Simulation summary

- Ni7Cr2O10 [C2/m]: r2SCAN+U theoretical minimum direct band gap 2.77 eV